First-principles data

Within PET-OMAD-S (machine-learned potential), Zr4CN [Cmmm] (-2% biaxial strain in the (010) plane) is found to have a minimum optical phonon frequency ω<sub>min</sub> at the Γ point (imaginary modes negative) of -120.5 cm^-1.